Formula & Symmetry & Case & lab value & Functional & Remark & Result \\
\hline
4H-stannic sulfide & - & nanosheet, 1L & SnS2 (P-3m1): electron affinity = 4.16 eV (single crystal, 300 K, slight surface contamination, possible band bending, XPS and IPES) & r²SCAN+D3(BJ) & - & E$_{vac}$ − E$_{CBM}$ 5.18 eV \\
CoNiAl2 & P4/mmm & - & - & DFT-r2SCAN & - & DOS near E$_{F}$ (about ±0.2 eV) 0.347 states/eV per atom; average Fermi velocity 6.510 10⁵ m/s; spin polarization near the Fermi level 19.89 %; max. atomic spin moment m$_{s}$ 0.805 μB \\
SnPtS$_{2}$Se$_{2}$ & C2/m & - & - & DFT (LDA) & doubtful: it includes the strain energy of another functional's geometry & E$_{f}$ -0.43 eV per atom \\
Heusler Ru$_{2}$FeSi & - & (110)-oriented surface, slab thickness = 8.3 Å & - & DFT-PBEsol & - & calculated bandgap energy 0.00 eV \\
rhombohedral dibismuth triselenide & R$\bar{3}$m & nanosheet, number of layers: 2 & - & DFT (LDA) & - & electron effective mass 0.09 m0 \\
NaZnSb & P4/nmm & (100) surface, 4.5 Å film & - & PET-OMAD-S (machine-learned potential) & - & surface formation energy 0.39 J m⁻² \\
Hf$_{3}$S$_{5}$Se & - & nanosheet & - & DFT-PBE & - & E$_{vac}$ − E$_{CBM}$ 5.07 eV \\
InGaAlSb$_{3}$ & P3m1 & (11$\bar{2}$0)-oriented surface, slab thickness = 4.4 Å & - & DFT-PBEsol & - & calculated lowest direct bandgap 1.269 eV \\
Cu$_{3}$Sn & Pmmn & (100)-oriented surface, slab thickness = 6.5 Å & - & revPBE & - & work function 4.40 eV \\
beta-gallium sesquiselenide & Cc & (010)-oriented surface, slab thickness = 11.7 Å & - & HSE06@PBE & - & E$_{vac}$ − E$_{CBM}$ 3.77 eV \\
YB$_{6}$ (yttrium hexaboride) & Pm$\bar{3}$m & C$_{\mathrm{B}}$ defect, 16.7% C doping & - & revTPSS & - & DOS near E$_{F}$ (about ±0.4 eV) 0.236 states/eV per atom \\
HfSeTe & P3m1 & - & - & PBE+D3(BJ) & - & volume per atom 26.5 A^3/atom \\